crystal; symmetry; method; remark; energy of mixing from KAg3Se2 and TlAg3Se2 in the C2/m structure [meV/atom]
Ag6KSe4Tl; Cm; DFT-PBEsol; doubtful: it includes the strain energy of another functional's geometry; -0.397